{"formula": "amorphous ZnSnO3", "case": "reaction Sn-O + HF → Sn-F + H-O of one molecule with one Sn-O bond, at one 2.04 Å bond picked as typical, with the attacked Sn bonded to 6 O, and the leaving O to 2 Sn and 1 Zn at angles of 127° and 128° to the bond, before the molecule comes", "xc": "r2SCAN+rVV10", "remark": "a learned potential made the glass", "Bader charge of the attacked Sn [e]": 2.52, "Bader charge of the leaving O [e]": -1.26}